[HSE06@PBE] (11-20) KYS2 surface (space group No. 166), 4.1 Å film: calculated min. direct gap = 4.084 eV